Computed values

AlPd$_{2}$Y$_{3}$ in P4/mmm, No. 123
functional: SevenNet-l3i5 (machine-learned potential)
elastic stiffness constant C$_{44}$: 15.14 GPa
ν$_{VRH}$: 0.395
aggregate compressional wave velocity V$_{P}$: 4.101 km/s
transverse elastic wave velocity in the polycrystal: 1.707 km/s
θ$_{D}$ from elastic constants: 203.6 K